First-principles data

IrCo₄Si₁₀ (No. 12)
functional: DFT (PBE)
formation enthalpy: -0.5 eV per atom